1. substrate-free Hf0.5Zr0.5O2 film with a thickness of 5 cation layers, cut parallel to the (111) plane of the polar Pca21 crystal, polar axis [001], Hf planes alternating with Zr planes, O → 2 Cl substitution at a coverage of 1 per 45 Å² on each surface: r2SCAN+rVV10 (remark: not checked against measurements; includes the effect of the field from its faces' net charge; it may have no barrier to the lower form; only metastable) excess stress per face along the cell's 7.14 Å edge (positive if tensile) 1.82 N/m, excess stress per face perpendicular to the cell's 7.14 Å edge (positive if tensile) 1.02 N/m, magnitude of the shear excess stress per face along the cell's 7.14 Å edge 0.42 N/m